Task: estimate the r2SCAN on r2SCAN+rVV10 geometries result for a surface Ru atom (bonded to 9 Ru, and to O of the adsorbate; level with the adsorbate-free surface's top heavy atom) beside intact adsorbed MeOH on clean Ru(0001) (coverage 0.99 per nm²).
Answer: Bader effective charge of ruthenium in the ground state 0.11 e and Ru Bader charge (core-hole state, incl. hole charge) -0.17 e